First-principles data

With HSE06, we obtain for MgPtGa (P-62m) (remark: doubtful: it includes the strain energy of another functional's geometry) an energy relative to the I4mm structure of -81.19 meV/atom.